Calculated properties

Crystal  Symmetry  System  Functional  Shortest O-Al interatomic distance [Å]
Al  Fm-3m  Ta-O pair (Ta on Al's site and interstitial O), 108-site supercell, 2.16 Å apart, sharing 3 host neighbours, O beside 3 Al  r2SCAN meta-GGA  1.82